DFT results

amorphous SiO2 of ordinary density, built by bond switching, reaction Si-O + HBr → Si-Br + H-O of one molecule with one Si-O bond, at one 1.6 Å bond picked as typical, with the attacked Si bonded to 4 O, and the leaving O to 2 Si at an angle of 155° to the bond / r²SCAN on r²SCAN+rVV10 geometries (remark: not checked against measurements; the glass is a bond-switching model) / energy of the molecule beside the bond before it reacts (relative to the free gas and the empty glass): 0.78 eV
C on O's site with added H near the interface of amorphous Al2O3 on bixbyite In2O3(001), 2.5 Å into the bixbyite In2O3 from interface 1 / TASK (remark: one site in one model; a metastable level in HSE06; the passivant doesn't stay bonded at the defect; includes a wider rearrangement of the stack; its depth differs with its charge; the same calculation in HSE06 missed its lab check) / transition level above valence band of bixbyite In2O3 (+5/+4): 1.93 eV / transition level above valence band of bixbyite In2O3 (+4/+3): 0.78 eV
a Si vacancy near the interface of SiO2 on relaxed Si0.25Ge0.75(001), 8.0 Å into the Si0.25Ge0.75 from interface 1, at a site bonded to 3 Ge + 1 Si / HISS (remark: one site in one model; includes a wider rearrangement of the stack; not converged with the cell's size; the same calculation in HSE06 missed its lab check) / effective correlation energy U (charge -1): 0.27 eV / effective correlation energy U (charge -2): 0.38 eV / effective correlation energy U (charge -3): 0.39 eV
wurtzite GaN with Mg on 25% of the cation sites and Mo on 8.33% of the cation sites, stress-free, one quasi-random Ga32Mg12Mo4N48 cell, uniform polarization reversal through the layered hexagonal structure / GGA-PBEsol (remark: not checked against measurements; an electronic state is unsure; a structure has almost no gap, so the k-mesh may be too coarse) / switching barrier: 236.2 meV per formula unit / energy of the reversed state relative to the start, with the dopants left in place: 17.8 meV per formula unit
4H-silicon carbide, C antisite on the Si site neighboring a Cl-for-C substitution, most stable geometry for each charge state / HSE (remark: its two charges lie on unlike sites or axes; not checked against measurements) / transition level above valence band (+3/+2): 0.90 eV / pressure coefficient of the transition level's height above the valence band (+3/+2): 2 meV/GPa / pressure coefficient of the transition level's depth below the conduction band (+3/+2): 1 meV/GPa
C-type scandia, N-for-O substitution, total spin moment of 0 μB in the +1 charge state and 1 μB in the 0 charge state / r²SCAN / mass-weighted displacement ΔQ between the charge states (+1/0): 4.17 amu^½ Å / largest displacement of an atom between the charge states (+1/0): 0.70 Å
La-doped antipolar orthorhombic Pbca HfO2 with 12.5% La on the cation sites and 3.12% charge-compensating O vacancies on the O sites, epitaxially strained to the (001) plane of the polar phase at +2% biaxial strain, in its own lowest-energy orientation, single Hf28La4O62 SQS / r²SCAN+rVV10 / volume per cation site: 34.86 Å³ / mean in-plane stress (positive if tensile): 5.4 GPa
cleavage of adsorbed Si3H8 to adsorbed SiH3SiH2 plus adsorbed SiH3 on Si-terminated MnP-type RhSi(011) (b < a < c) precovered to 12.6 Si per nm², in-plane cell area 1.58 nm² / harmonic transition-state theory on rev-vdW-DF2 (remark: this method missed its lab check on clean surfaces' barriers; the search may have missed a lower arrangement of the layer) / log10 of the forward rate constant in s⁻¹ (200 °C): 4.8 / log10 of the forward rate constant in s⁻¹ (300 °C): 6.0 / log10 of the forward rate constant in s⁻¹ (400 °C): 6.9 / log10 of the backward rate constant in s⁻¹ (300 °C, per site at unit coverages): -2.6 / log10 of the reaction probability per collision from the gas (300 °C): -5.6